First-principles data

Calculations on monoclinic Cs₂CdZn₂O₄ (C2/m) with HSE06 yield an average bond length from Cs to its 14 closest atoms of 3.357 angstrom.
Calculations on monoclinic CsRbPbZn₂S₄ (Cm) with r²SCAN yield an average bond length from Cs to its 14 closest atoms of 3.784 angstrom and an average bond length from Rb to its 14 closest atoms of 3.762 angstrom.